Calculated properties

Crystal & Space group & Method & Remark & Surface energy σ [J/m²] \\
\hline
(10-13) Sc$_5$Zr$_5$N$_4$ surface & P-3m1, trigonal & GGA-PBEsol & - & 1.67 \\
(110) Cd$_{21}$Se$_{22}$S surface & P-1, triclinic & r²SCAN & perhaps lowered by a distortion & 0.39 \\